With HSE, we obtain for the rhombohedral Y3In2N5 (11-20) surface [R-3m] (d_slab = 5.2 Å) a calculated Eg (direct) of 0.775 eV.

Calculations on the cubic Na3SbS4 (001) surface [I-43m] (d_slab = 17.8 Å) with HSE06@PBE yield a calculated Eg (direct) of 3.102 eV.

With HSE06@PBE, we obtain for trigonal BaZnO2 [P3121] a calculated Eg (direct) of 4.061 eV.

With revPBE, we obtain for the trigonal CsRbSnF6 (11-20) surface [P3m1] (d_slab = 9.3 Å) a calculated Eg (direct) of 4.953 eV.

Calculations on the monoclinic Sn2Sb2Se5 (010) surface [Cm] (d_slab = 8.9 Å) with GGA-PBE yield a calculated Eg (direct) of 0.314 eV.

Calculations on a 2D sheet of monoclinic SnPtS2Se2 [Pm] (2 monolayers) with DFT-LDA yield a calculated Eg (direct) of 1.001 eV.

With r²SCAN+D4, we obtain for LiOH [P4/nmm] a calculated Eg (direct) of 5.030 eV.

Calculations on rhombohedral Na4TlCl4Br [R-3m] with GGA-PBE yield a calculated Eg (direct) of 3.896 eV.

With DFT-LDA, we obtain for the orthorhombic MgZn4S5 (100) surface [Imm2] (d_slab = 5.7 Å) a calculated Eg (direct) of 2.803 eV.

Calculations on the orthorhombic In2TeS (100) surface [Pmn21] (d_slab = 4.2 Å) with HSE yield a calculated Eg (direct) of 1.804 eV.

Calculations on the wurtzite HgTe (10-10) surface [P63mc] (d_slab = 8.0 Å) with GGA-PBEsol yield a calculated Eg (direct) of 0.696 eV. Experimentally, bulk HgTe (zincblende, F-43m) has a band gap of 0.0 eV (298 K, zero-gap, direct).

With DFT-LDA, we obtain for rhombohedral Mg2AsI [R3m] a calculated Eg (direct) of 0.543 eV.